r²SCAN run on Sr₆FeC₂N₇ in P2₁2₁2, (010) facet, terminated by a half layer of N over C, N, Sr, Sr, SrN, FeN, SrN, Sr, Sr, N, C, 2 N and C finished: depth of empty surface states below the conduction band minimum = 0.81 eV, isotropic surface stress f (tensile positive) = 0.1 N/m
r2SCAN+rVV10 run on GdBa₂Cl₇ in P2₁/c, (102) facet, terminated by 2 Cl over Cl finished: energy of occupied surface states above the valence band maximum = 0.13 eV, isotropic surface stress f (tensile positive) = 0.5 N/m
r2SCAN with HSE06 band edges run on MgHgZn2S4 in I-42m, Li on Hg's site (remark: further charges may be stable) finished: (0/−) CTL above the VBM = 0.39 eV, (0/−) CTL below the CBM = 2.28 eV
r2SCAN+rVV10 run on Ca₈AsP₃I₄ in R3̄m, self-localized hole finished: trapping energy E_trap = 0.13 eV, energy level above the valence band maximum = 0.40 eV, lattice deformation energy = 0.27 eV